compound	space group	method	remark	result
SrCu3Si2	P6/mmm	vdW-DF2	-	volume per atom 18.2 A^3/atom
tetragonal CoIn2	#140	GGA-PBEsol	without LO-TO splitting	highest optical phonon frequency at Γ 239 cm^-1
tetragonal MoCuAl2	#123	TM	-	formation energy -0.22 eV per atom
Co2In3	P-3m1	WC	doubtful: it includes the strain energy of another functional's geometry	formation energy 0.02 eV per atom